With r²SCAN's harmonic phonons, we obtain for CoLiK2H6 (#164) a zero-point renormalization of the band gap at fixed lattice parameters (r2SCAN phonons) of -714 meV and a ΔEg(300 K) at fixed lattice parameters with r2SCAN phonons of -904 meV.